Simulation summary

Compound, Space group, Case, Method, Remark, Result
Zn3Pb5Se4Te4, Cm, -, AM05, -, calculated lowest direct bandgap 1.154 eV
CaMnAu2, Fm-3m, -, WC, -, electronic density of states near the Fermi level (within about 0.2 eV) 0.571 states/eV per atom; mean carrier speed at the Fermi energy 6.563 10⁵ m/s; spin polarization P close to the Fermi level -36.77 %; largest local magnetic moment (spin contribution) 3.939 Bohr magnetons
ZrV2WN2, I-4m2, -, HSE06 hybrid DFT, doubtful: it includes the strain energy of another functional's geometry, energy relative to the P4mm ordering -97.28 meV/atom
Mg2Ni2Si3, C2/m, -, RPA@r2SCAN, -, enthalpy of formation -0.29 eV atom⁻¹
Ba3Sc2Cr2As2O5, I4/mmm, -, r2SCAN meta-GGA, -, electronic density of states near the Fermi level (within about 0.4 eV) 0.258 states/eV per atom; largest local magnetic moment (spin contribution) 3.291 Bohr magnetons
PtNi3Ge4, Pm, +1.5% uniaxial strain along [010], r2SCAN meta-GGA, -, longest Pt bond length in the first coordination shell 2.908 angstrom; mean transverse normal strain -0.535 %
ZrPtGe, Pnma, "+1% biaxial strain in the (001) plane, other dimensions held", DFT (PBEsol), -, electronic density of states near the Fermi level (within about 0.4 eV) 0.301 states/eV per atom; strain energy 3.988 meV/atom; average in-plane stress (tensile positive) 3.932 GPa
Sb2S2Te, I4/mmm, -, r2SCAN-L, -, atomic volume 25.8 Å³ per atom